At the DFT-PBE level, a neutral F interstitial in AlInO3 (space group R32, No. 155) (40-atom host supercell) shows a net spin magnetic moment per cell of 1 μB and a largest atomic spin magnetic moment of 0.595 μB.

According to DFT-r2SCAN, Ni at the Pt position in PtRh (space group R-3m, No. 166) (with 25% nickel) (remark: doubtful) has a net spin magnetic moment per cell of 2.426 μB.

At the DFT-PBEsol level, Y at the Ca position in BaCaO8W2 (space group I-4, No. 82) (site fraction 1/4) shows a net spin magnetic moment per cell of 1 μB and a largest atomic spin magnetic moment of 0.128 μB.

According to PBE+D3, Tl at the Hg position in alpha-HgS (site fraction 1/12) (remark: doubtful) has a net spin magnetic moment per cell of 0.000 μB and a largest atomic spin magnetic moment of 0.000 μB.

At the DFT-PBEsol level, a neutral F vacancy in CaF2 (space group Fm-3m) (24-atom cell) shows a net spin magnetic moment per cell of 1 μB and a largest atomic spin magnetic moment of 0.030 μB.

According to DFT-PBE, a neutral H interstitial in AsGa6P5 (space group P3m1, No. 156) (48-atom host supercell) (remark: doubtful) has a net spin magnetic moment per cell of 0.495 μB and a largest atomic spin magnetic moment of 0.068 μB.

At the LAK level, Si at the N position in wurtzite FH4N (site fraction 1/6) shows a net spin magnetic moment per cell of 1 μB and a largest atomic spin magnetic moment of 0.160 μB.

At the DFT-PBE level, In at the Ge position in beta-Ge3N4 (space group P6_3/m, No. 176) (site fraction 1/12) (remark: doubtful) shows a net spin magnetic moment per cell of 0.482 μB and a largest atomic spin magnetic moment of 0.092 μB.